{"compound": "pair of bare Cu(111) and, as its reference, amorphous HfO2 with 6.7 OH/nm²", "system": "initial uptake of MoO2Cl2 after the inhibitor pyridine (100 Pa; a layer with a one-molecule gap in each cell wherever it stays), partial pressure of the precursor: 10 Pa", "method": "transition-state theory on r2SCAN+rVV10 (no better than guessing on published processes)", "remark": "this method missed its lab check on sticking probabilities; first steps on ideal surfaces, not a film's selectivity; one patch of a glass that a learned potential made; this approach missed its lab check on selectivity", "log10 of the uptake rate ratio of Cu(111) to HfO2 at 250 °C": 0.0}